Formula	Symmetry	Theory	Shear modulus [GPa]	E-modulus [GPa]	Poisson's ratio ν	Calculated density [g/cm3]	Bulk modulus (K) [GPa]	A_U
LaMg11Ni	C2/m	DFT (r2SCAN)	26.9	67.1	0.25	2.64	44.4	0.51
C6H4Cu2N4S2	P21/c	r²SCAN+rVV10	6.6	17.9	0.35	2.34	18.5	6.3
O′3-type Co2Na3O6Sb	-	r²SCAN+U	66.3	166	0.25	5.05	111	0.18
IrZn4	C2/c	DFT (r2SCAN)	54.0	143	0.33	11	137	0.35